First-principles data

Calculations on gaseous AlBr (10 Pa in 100 Pa of N2) with unimolecular rate theory on PBE0-D3(BJ) (remark: the same calculation in ωB97M-V missed its lab check on main-group rates) yield a common logarithm of the upper bound to the total one-step unimolecular thermal decomposition rate in s⁻¹ at 100 °C of -53.0, a common logarithm of the upper bound to the total one-step unimolecular thermal decomposition rate in s⁻¹ at 200 °C of -40.4, a common logarithm of the upper bound to the total one-step unimolecular thermal decomposition rate in s⁻¹ at 300 °C of -32.2 and a common logarithm of the upper bound to the total one-step unimolecular thermal decomposition rate in s⁻¹ at 400 °C of -26.4.
With scalar-relativistic r2SCAN, we obtain for an isolated system of one neutral fluorine atom and one neutral technetium atom (unrestricted formalism, lowest electronic state obtained) a ⟨S²⟩(R = 0.5 Å) of 2.01, a ⟨S²⟩(R = 0.6 Å) of 0.00, a ⟨S²⟩(R = 0.7 Å) of 0.00, a ⟨S²⟩(R = 0.8 Å) of 0.00, a ⟨S²⟩(R = 0.9 Å) of 0.00 and a ⟨S²⟩(R = 1 Å) of 0.00.
Calculations on an interstitial H2 molecule in amorphous In-Zn oxide (In:Zn = 1:3) (Fermi level at the conduction band minimum, against H2 gas) with HSE (remark: a learned potential made the glass; not checked against measurements) yield a standard deviation of the formation energy of intact H$_{2}$ over void-adjacent sites in charge state 0 of 0.24 eV.
With LAK on r2SCAN geometries, we obtain for an O vacancy (charge +1; the missing O was bonded to 3 Ga; nearest metals Ga at 1.9 Å, Ga at 1.9 Å, Ga at 2.2 Å, Ga at 2.9 Å and Zn at 3.4 Å) in amorphous InGaZnO$_{4}$ generated with a cooling rate of 3 K/ps (remark: not checked against measurements; a learned potential made the glass; this form is never the stable one in HSE06) an In, Ga and H hyperfine-induced ESR width (SD of the full spectrum about its centre) of 58.0 mT, a standard deviation of the full EPR spectrum due to In, Ga and H hyperfine splittings excluding the largest-contributing nucleus of 9.5 mT and a PR_spin (fraction of cell, ≈170 atoms) of 0.046.
With RPBE//rev-vdW-DF2, we obtain for Ir–C$_{2}$H$_{4}$ bond cleavage in adsorbed Ir(C$_{2}$H$_{4}$), giving Ir* + C$_{2}$H$_{4}$*, on Ir(111) (remark: this method puts whole depositions too far uphill) a reaction energy with each species adsorbed separately of 1.04 eV.
Calculations on an In atom (bonded to 6 O; to 5 O without the defect; 3.06 Å from the defect) at interstitial H (charge +1; as a hydroxyl; nearest metals Ga at 2.3 Å, Zn at 2.6 Å, Ga at 2.9 Å, In at 3.1 Å and Ga at 3.2 Å) in amorphous In-Ga-Zn oxide (In:Ga:Zn = 2:2:1) with HSE06 on r2SCAN geometries (remark: such values missed their lab check, which had only other elements; a learned potential made the glass; includes a lasting rearrangement of the glass) yield a ¹¹⁵In NQCC (C_Q) of 321 MHz.
With r2SCAN+rVV10, we obtain for the reaction C=C + HF → C(F)-CH of one molecule with one C=C bond in hydrogenated a-C containing 36 atom % H (C$_{96}$H$_{54}$ supercell) (at one 1.34 Å bond picked as typical, with the attacked C bonded to 3 C, and the double bond's other C to 1 H and 2 C at angles of 118° and 118° to the bond) (remark: this method missed its lab check on reaction energies; the glass is a bond-switching model) a reaction free energy (25 °C, 1 bar of each gas) of 0.56 eV, a reaction free energy (400 °C, 1 bar of each gas) of 1.18 eV and a reaction free energy (900 °C, 1 bar of each gas) of 2.00 eV.
Calculations on P-substituted 2H-MoS$_{2}$ (P63/mmc, 6.25% of the S sublattice, 2.3×10²¹ dopants/cm³) (ordered uncharged dopants in a bulk layered crystal, r2SCAN+rVV10-optimized lattice of the undoped material, spin-orbit effects ignored) with TASK on r2SCAN+rVV10 geometries (remark: not checked against measurements) yield a number of free holes per dopant atom of 1.
Calculations on Mg_Al at the 180° domain wall parallel to (10-10) in hexagonal wurtzite AlN (IDB* (zigzag), biaxial (0001) strain of -2%, defect charge state -1, areal density on the wall 1/(92 Å²)) with LDA on r2SCAN+rVV10 geometries (remark: not checked against measurements; a deeper place may be missing; uncorrected for its images' field, which can attract the wall) yield a defect–domain-wall binding energy (positive = attractive) of 0.053 eV.
Calculations on gaseous GeFCl3 (name: trichlorofluorogermane) with ωB97M-V//ωB97X-D3(BJ) yield a Cl 3p character of the excess-electron orbital in the relaxed anion of 49 %, a Ge 4s character of the excess-electron orbital in the relaxed anion of 32 %, a Ge 4p character of the excess-electron orbital in the relaxed anion of 11 % and an excess-electron orbital RMS radius (optimised anion) of 2.2 Å.
With PBEsol (partly with r2SCAN force constants) + T-matrix and Boltzmann transport, we obtain for N on As's site in cubic BAs [F-43m] (neutral) (remark: the same calculation in r2SCAN missed its lab check) a κ$_{ph}$ (T = 300 K, n$_{def}$ = 1 × 10¹⁷ cm⁻³) of 1240 W/mK, a κ$_{lat}$(300 K) at a defect concentration of 1×10¹⁸ cm⁻³ of 1120 W/mK, a lattice thermal conductivity at 300 K for a defect concentration of 1 × 10¹⁹ cm⁻³ of 633 W/mK, a κ$_{L}$ at 300 K with 1 × 10²⁰ defects/cm³ of 215 W/mK and a phonon heat conductivity for 1 × 10²¹ defects per cubic centimeter at 300 K of 80.2 W/mK.
With scalar-relativistic r2SCAN, we obtain for an isolated system of one neutral aluminum atom and one neutral tantalum atom (lowest electronic state found, relative to the separated-atom limit) (remark: not checked against measurements) an interaction energy at a separation of 0.6 Å of 742.5 eV, an interaction energy at a separation of 0.7 Å of 433.8 eV and an interaction energy at a separation of 0.8 Å of 270.8 eV.
With transition-state theory on HSE06-D3(BJ)//r2SCAN+rVV10, we obtain for the reaction AcOH → OAc* + H* (by O-H scission; AcOH = acetic acid) on hydroxylated monoclinic ZrO2(-111), with 4.5 bridging OH per nm² (1.33 nm² cell, gas at 10 Pa) (remark: r2SCAN+rVV10 missed its lab check on sticking probabilities; includes a rearrangement of the surface; no saddle was found; the product can fall back, so it assumes a further step that takes 1 s; with estimated vibrations) a lg(r$_{net}$ / s⁻¹) per site, competing pathways excluded, T = 150 °C of 4.3, a lg(r$_{net}$ / s⁻¹) per site, competing pathways excluded, T = 250 °C of 1.4, a lg(r$_{net}$ / s⁻¹) per site, competing pathways excluded, T = 350 °C of -0.8 and a lg(r$_{net}$ / s⁻¹) per site, competing pathways excluded, T = 450 °C of -2.4.
With ωB97M-V//ωB97X-D3(BJ), we obtain for the gas-phase dissociative electron attachment e⁻ + Ru(MeCp) → Ru⁻ + MeCp (remark: not checked against measurements; an atom's spin-orbit lowering may be too small) a thermochemical threshold at 0 K of 2.31 eV.
Calculations on a Ga atom (bonded to 4 O; 3.39 Å from the defect) at interstitial H (charge +1; as a hydroxyl; nearest metals Ga at 2.4 Å, Ga at 2.5 Å, Ga at 3.0 Å, Ga at 3.3 Å and Ga at 3.4 Å) in a-Ga$_{2}$O$_{3}$ with LAK on r2SCAN geometries (remark: such values missed their lab check; a learned potential made the glass) yield a ⁷¹Ga NMR quadrupolar coupling parameter C_Q of 21.1 MHz.
Calculations on N-site C adjacent to an O vacancy (CN–VO) in orthorhombic disilicon dinitride oxide [Cmc2$_{1}$] (charge 0, spin 1/2, about C1 symmetry, nucleus: Si with 1 O at 1.63 Å and 3 N at 1.71 to 1.73 Å, 4.43 Å from the atom with the most spin) with HSE (remark: the isotropic part lacks core polarization) yield an A$_{iso}$(²⁹Si) of -6.48 MHz and an axial component b of the ²⁹Si hyperfine tensor (A∥ = a + 2b) of -0.66 MHz.
Calculations on a shorted capacitor of polar (Pca21) Hf0.5Zr0.5O2 (001) between Ta-ended TaN(111) electrodes (4 cation planes thick, ordered alloy, rock-salt TaN strained to fit the film, abrupt single-domain model, polarization counted from cubic fluorite, planes counted from the interface that the polarization points away from) with r2SCAN+rVV10 (remark: not checked against measurements; an electrode reconstructed) yield a layer-projected DOS at the Fermi energy, cation layer 1 of 0.15 per eV per cation, a layer-projected DOS at the Fermi energy, cation layer 2 of 0.0060 per eV per cation, a layer-projected DOS at the Fermi energy, cation layer 3 of 0.0073 per eV per cation and a layer-projected DOS at the Fermi energy, cation layer 4 of 0.16 per eV per cation.
With r2SCAN ΔSCF on r2SCAN+rVV10 geometries, we obtain for an N atom (in C6H18HfN3; bonded to 2 C and Hf) of the adsorbed product of the step Hf(NMe2)4 → Hf(NMe2)3* + NMe2* on bare TiN(100) (coverage 0.86 per nm²) (remark: not checked against measurements; the program warned about the relaxation's electronic state; the product may have lower forms; the hole is probably overscreened in this small cell) a N 1s core-electron binding energy shift (ΔCEBE) from N attached to 2 C and one Hf in an isolated Hf(NMe2)4 molecule after adding the work function of the surface without adsorbate of -1.06 eV and a final-state (screening) part of the N 1s shift (relative to N bonded to 2 C and Hf in gaseous Hf(NMe2)4, after adding the adsorbate-free surface's work function) of -1.75 eV.
With ωB97X-D3(BJ), we obtain for gaseous Se(NH2)2⁻ (doublet, anion of: diamidoselenium) (remark: the ion is at best metastable) a zero point energy (ZPE) of 1.336 eV, a lowest vibrational frequency in the harmonic approximation of 166 cm⁻¹ and a max. harmonic vib. freq. of 3564 cm⁻¹.
With rev-vdW-DF2, we obtain for WF$_{6}$ on the bare tungsten (110) surface (molecular adsorbate, areal density 0.88 nm⁻²) (remark: at best metastable, as a reacted form is lower in r2SCAN+rVV10) a shortest interfacial F-W bond, adsorbate F to substrate W of 2.11 Å.
Calculations on the reaction OH* + aniline → NHPh* + H2O on amorphous SiO2 with 4.1 OH per nm² (1.45 nm² cell) with HSE06-D3(BJ)//r2SCAN+rVV10 (remark: not checked against measurements; one patch of a glass that a learned potential made; the slab has a lower form) yield an E(separated products) − E(separated reactants) of 0.40 eV.
Calculations on the band of the symmetric Si-H stretch of SiH3 bonded to Si (2 modes per cell) at the reacting site after the step Si2H6(g) → SiH3* + SiH3* (at the two atoms of one dimer (bare Si and bare Si)) on 2×1 Si$_{0.5}$Ge$_{0.5}$(001) with an adlayer of hydrogen everywhere but the reacting site (2.5 nm² supercell) with GGA-PBEsol (remark: the product may have lower forms) yield an intensity-weighted average harmonic wavenumber of 2123 cm⁻¹.
With r2SCAN-D4//ωB97X-D3(BJ), we obtain for the gas-phase dissociative electron attachment e⁻ + MoEtCl4 → MoEtCl3 + Cl⁻ (remark: not checked against measurements) a thermochemical threshold at 0 K of -1.24 eV.
With optB88-vdW//rev-vdW-DF2, we obtain for the reaction MoCp(CO)2(NO)* + H* → Mo(CO)2(NO)* + CpH* on Mo(321) (remark: this method puts whole depositions too far uphill) a reaction energy with each species adsorbed separately of 0.45 eV.